{"formula": "fluorinated ZnO(10-10) (wurtzite) with F at 11.9 per nm²", "case": "surface Zn atom (bonded to 2 O and 2 F, and to O of the adsorbate; 2.6 Å below the adsorbate-free surface's top heavy atom) beside reacted acetylacetone (enol) (split into C5H7O2 (on Zn) and H (on O)), adsorbate coverage of 0.75 per nm²", "xc": "r²SCAN+rVV10", "remark": "the surface is metastable, as it has a lower form; other products may be lower", "minimum Zn–O bond length [Å]": 1.96, "length of the longest zinc–oxygen bond [Å]": 2.02, "minimum Zn–F bond length [Å]": 1.98, "length of the longest zinc–fluorine bond [Å]": 2.00, "r(Zn_surf–O_ads) [Å]": 2.13}